α-cristobalite SiO2(101) with a single-silanol density of 4.9 nm⁻², band of the O-O stretch of OH bonded to Hf and O (one mode per cell) at the reacting site after the step O-HfCl3* + H2O2 → O-HfCl2(OOH)* + HCl (earlier: HfCl4 binds at O-H and loses Cl as HCl), in-plane cell area of 1.6 nm² by PBEsol (remark: the product may have lower forms) -> mean length of the bonds involved in the stretch 1.471 Å